Within r2SCAN-D4//ωB97X-D3(BJ), H-atom loss on electron ionization of gaseous IrHF (products: IrF⁺ + H + 2 e⁻) (remark: not checked against measurements; a ground state's spin is unsure) is found to have a 0 K thermochemical limit for the reaction of 12.36 eV. Within PBE0-D3(BJ)//ωB97X-D3(BJ), F-atom loss on electron ionization of gaseous CF3CF2CH3 (products: CH3CF2CF2⁺ + F + 2 e⁻) (parent molecule: 1,1,1,2,2-pentafluoropropane) is found to have a 0 K thermochemical limit for the reaction of 13.80 eV. the reaction Si(NH2)3(g) + e⁻ → Si(NH2)2⁺(g) + NH2⁻(g) + e⁻ was studied in r2SCAN-D4//ωB97X-D3(BJ) (remark: not checked against measurements), where its 0 K thermochemical limit for the reaction equals 9.94 eV. dissociative electron ionisation of an isolated GeBr2I2 molecule giving neutral GeBrI2, Br⁺ and 2 outgoing electrons was studied in r2SCAN-D4//ωB97X-D3(BJ) (remark: not checked against measurements), where its 0 K thermochemical limit for the reaction equals 14.70 eV. Within r2SCAN-D4//ωB97X-D3(BJ), dissociative electron attachment to gas-phase CH2BrI yielding CH2Br⁻ + I (remark: not checked against measurements) is found to have a 0 K thermochemical limit for the reaction of 1.28 eV. Within r2SCAN-D4//ωB97X-D3(BJ), the gas-phase dissociative electron attachment e⁻ + BMe2(StBu) → BMe2⁻ + StBu (remark: not checked against measurements) is found to have a 0 K thermochemical limit for the reaction of 4.44 eV. the gas-phase dissociative electron attachment e⁻ + Ru(allyl)I(CO)2 → RuI(CO)2⁻ + allyl was studied in B2GP-PLYP-D3(BJ)//ωB97X-D3(BJ) (remark: not checked against measurements), where its 0 K thermochemical limit for the reaction equals -0.46 eV. Within r2SCAN-D4//ωB97X-D3(BJ), the capture of a free electron by vapor-phase IrO(OH)2 with dissociation to IrO(OH)⁻ + OH (remark: not checked against measurements) is found to have a 0 K thermochemical limit for the reaction of 1.34 eV. Within ωB97M-V//ωB97X-D3(BJ), dissociative electron ionisation of an isolated HfOBr molecule giving neutral HfBr, O⁺ and 2 outgoing electrons (remark: not checked against measurements) is found to have a 0 K thermochemical limit for the reaction of 21.15 eV. Within PBE0-D3(BJ)//ωB97X-D3(BJ), the gas-phase dissociative electron attachment e⁻ + C4H2 → C2H⁻ + C2H (parent molecule: butadiyne) (remark: not checked against measurements) is found to have a 0 K thermochemical limit for the reaction of 4.27 eV. dissociative electron ionisation of an isolated CuO2 molecule giving neutral CuO, O⁺ and 2 outgoing electrons was studied in r2SCAN-D4//ωB97X-D3(BJ) (remark: not checked against measurements; the double hybrid and the other functionals disagree; a ground state's spin is unsure), where its 0 K thermochemical limit for the reaction equals 17.03 eV. Within B2GP-PLYP-D3(BJ)//ωB97X-D3(BJ), the gas-phase dissociative ionization e⁻ + [TaF5]2 → TaF5⁺ + TaF5 + 2 e⁻ (remark: not checked against measurements) is found to have a 0 K thermochemical limit for the reaction of 14.70 eV.